DFT results

At the DFT-PBEsol level, anatase TiO2 with 2 Sc for Ti and 1 Mo for Ti in 16 formula units (lowest arrangement found, stress-free, space group P-4m2, the ideal anatase cell's axes a ≤ b) (remark: the same calculation in PBEsol on the r2SCAN+rVV10 structure missed its lab check) shows an optical permittivity along a of 6.52, an optical permittivity along b of 6.52 and an optical permittivity along c of 5.97. At the DFT (LDA) level, SrTiO3 (perovskite, 8 f.u. cell, 1 Hf in place of Ti) (stress-free, space group R3, pseudocubic axes a ≤ b ≤ c) (remark: the same calculation in PBEsol on the r2SCAN+rVV10 structure missed its lab check) shows an optical permittivity along a of 5.91, an optical permittivity along b of 5.91 and an optical permittivity along c of 5.91. According to PBEsol on r2SCAN+rVV10 geometries, the 8-formula-unit anatase TiO2 cell containing 1 Y_Ti and 1 F_O (lowest-energy configuration found, zero stress, space group Cm, ideal anatase axes with a ≤ b) (remark: this method missed its lab check; functionals give different space groups) has an optical permittivity along a of 5.75, an optical permittivity along b of 6.25 and an optical permittivity along c of 5.65. According to DFT-PBEsol, rutile-type TiO2 with 1 substitutional Mg on the Ti sublattice and 1 vacancy on the O sublattice per 8-formula-unit cell (most energetically favorable configuration examined, (110) film with 0% biaxial misfit strain, symmetry Cm, ideal rutile parent-cell axes a ≤ b) (remark: the same calculation in PBEsol on the r2SCAN+rVV10 structure missed its lab check; for one orientation of the dopants) has an optical permittivity along a of 6.00, an optical permittivity along b of 6.00 and an optical permittivity along c of 6.83. According to DFT-PBEsol, SrTiO3 (perovskite, 4 f.u. cell, 3 Ba in place of Sr) (lowest arrangement found, (110) film clamped to the lattice of SrRuO3, space group Pmm2, pseudocubic axes a ≤ b) (remark: the same calculation in PBEsol on the r2SCAN+rVV10 structure missed its lab check; for one orientation of the dopants) has an optical permittivity along a of 6.06, an optical permittivity along b of 6.06 and an optical permittivity along c of 6.41. At the DFT (LDA) level, rutile TiO2 with 1 Ti replaced by Ge in a supercell of 8 formula units (C2/m film in (001) orientation, epitaxial strain η = +2%, ideal rutile axes labeled so that a ≤ b) (remark: the same calculation in PBEsol on the r2SCAN+rVV10 structure missed its lab check) shows an optical permittivity along a of 6.64, an optical permittivity along b of 6.64 and an optical permittivity along c of 8.22. According to PBEsol on r2SCAN+rVV10 geometries, a rutile-based superlattice of TiO2 and GeO2 layered parallel to the (001) plane ((m, n) = (2, 2) cation layers, stress σ = 0, SG P-421m, ideal rutile basis, a ≤ b) (remark: this method missed its lab check) has an optical permittivity along a of 5.93, an optical permittivity along b of 5.93 and an optical permittivity along c of 6.66. According to PBEsol on r2SCAN+rVV10 geometries, SrTiO3 (perovskite, 8 f.u. cell, 4 Ca in place of Sr) (0% equibiaxial strain in the (111) film plane, single quasirandom cell in space group P1, a ≤ b ≤ c in the pseudocubic frame) (remark: this method missed its lab check) has an optical permittivity along a of 6.12, an optical permittivity along b of 6.09 and an optical permittivity along c of 5.61. According to DFT-PBEsol, anatase-phase TiO2 doped with 3 Ti-site and 1 interstitial Sc per 12-formula-unit cell (lowest-energy configuration found, zero stress, space group P1, axes of the ideal anatase cell with a ≤ b) (remark: the same calculation in PBEsol on the r2SCAN+rVV10 structure missed its lab check) has an optical permittivity along a of 5.82, an optical permittivity along b of 5.57 and an optical permittivity along c of 5.41. According to PBEsol on r2SCAN+rVV10 geometries, anatase TiO2 co-doped with 1 Al and 1 V on Ti sites per 16 formula units (lowest-energy configuration found, zero stress, space group P1, axes of the ideal anatase cell with a ≤ b) (remark: this method missed its lab check) has an optical permittivity along a of 6.76, an optical permittivity along b of 6.67 and an optical permittivity along c of 6.27. According to PBEsol on r2SCAN+rVV10 geometries, a perovskite SrTiO3 supercell of 8 formula units with 1 Ti replaced by Al and another 1 by Ta (configuration: lowest-energy found, stress: none, space group: Pm, axes: pseudocubic (a ≤ b ≤ c)) (remark: this method missed its lab check) has an optical permittivity along a of 5.71, an optical permittivity along b of 5.71 and an optical permittivity along c of 5.86. At the DFT (LDA) level, perovskite-structured SrTiO3 ((111) epitaxial film at a biaxial misfit strain of 0%, P-1 phase, pseudocubic axes chosen so that a ≤ b ≤ c) (remark: the same calculation in PBEsol on the r2SCAN+rVV10 structure missed its lab check) shows an optical permittivity along a of 6.33, an optical permittivity along b of 6.32 and an optical permittivity along c of 6.37.